{"formula": "Ni1 Ru1 Si1", "case": "(001)-oriented film, ≈10-Å-thick layer, indices in the ordered crystal's lattice basis", "xc": "optB88-vdW", "work function [eV]": 5.01}
{"formula": "Au2 La8 Pt1", "case": "(110)-oriented film, ≈10-Å-thick layer, indices in the ordered crystal's lattice basis", "xc": "vdW-DF3-opt2", "work function [eV]": 3.07}
{"formula": "SrO2", "sg": "C2/c", "case": "(010) surface, 5.7 Å film", "xc": "mBEEF", "electron affinity [eV]": 1.37}
{"formula": "Mo3 Ta5", "sg": "C2/m", "case": "zirconium-for-tantalum substitution (site 3 of 3), on 1 of 15 sublattice sites", "xc": "BEEF-vdW", "remark": "doubtful: it includes the strain energy of another functional's geometry", "substitution energy E_sub [eV]": 0.55}
{"formula": "aluminium monoxycarbide (Al2CO)", "sg": "I-42d", "case": "fluorine-for-oxygen substitution, on 1 of 8 sublattice sites", "xc": "DD-RSH-CAM", "remark": "doubtful", "total spin magnetic moment of the cell [μB]": 0.000, "maximum local spin moment [μB]": 0.000}
{"formula": "Al1 Ga3 P1 Sb3", "sg": "P3m1", "xc": "LDA", "calculated energy gap [eV]": 0.00}
{"formula": "Al2 Ga3 In1 Se3 Te3", "sg": "Cm", "xc": "PET-OMAD-S+D3(BJ) (machine-learned potential)", "Hill shear modulus [GPa]": 19.07, "Hill-averaged Young's modulus [GPa]": 47.57, "largest normal-mode wavenumber at the simulation cell's Brillouin-zone center [1/cm]": 368.4, "mixing enthalpy with respect to Cm InGa5Te3Se3 and Cm InAl5Te3Se3 [meV per atom]": -16.47, "VRH Poisson's ratio": 0.247}
{"formula": "Co1 Pt1(001) surface", "sg": "P4/nmm", "case": "21.7 Å thick", "xc": "LDA", "near-Fermi-level density of states (DOS, window half-width ≈ 0.2 eV) [states/eV per atom]": 1.151, "degree of spin polarisation around EF [%]": -42.76, "maximum local spin moment [μB]": 1.780}
{"formula": "Ba4 Ga2 O1", "sg": "P21/m", "case": "neutral gallium vacancy (6-fold site), 28 atoms per supercell", "xc": "r2SCAN", "near-Fermi-level density of states (DOS, window half-width ≈ 0.4 eV) [states/eV per atom]": 0.707}
{"formula": "S1 Sc2 Se1(11-20) surface", "sg": "P63/mmc", "case": "3.7 Å thick", "xc": "LDA", "near-Fermi-level density of states (DOS, window half-width ≈ 0.4 eV) [states/eV per atom]": 0.707}
{"formula": "Co4 Nb1 P4 Ta3", "sg": "Pm", "xc": "PBEsol+DMFT", "largest local d moment surviving at long times in the paramagnet [μB]": 0.162, "instantaneous d-shell moment (maximum over sites) [μB]": 1.714, "mass enhancement m*/m": 1.219}
{"formula": "Bi1 In2 La1 Se4", "sg": "P2/m", "case": "sulfur-for-selenium substitution (next to 2 Bi, 3 In and 1 La), on 1 of 16 sublattice sites", "xc": "r2SCAN-L", "remark": "doubtful: it includes the strain energy of another functional's geometry", "substitution energy E_sub [eV]": -0.11}